DFT results

According to rev-vdW-DF2, the surface reaction NH$_3$* → NH$_2$* + H* on the (211) face of rhodium at an initial methylcyclopentadienyl (MeCp) coverage of 1.7 nm⁻² (1.78 nm² cell) (remark: not checked against measurements; the layer has a lower arrangement that the search missed) has a reaction energy (each species adsorbed separately) of -0.56 eV.